{"compound": "Cd3ZnSe3Te", "space_group": "P3m1", "method": "PET-MAD-S 1.6 (machine-learned potential)", "Voigt–Reuss–Hill shear modulus [GPa]": 16.28, "E_VRH [GPa]": 43.80, "elastic stiffness coefficient c11 [GPa]": 71.33, "elastic stiffness coefficient c12 [GPa]": 36.76, "elastic stiffness coefficient c13 [GPa]": 31.62, "elastic stiffness coefficient c33 [GPa]": 83.19}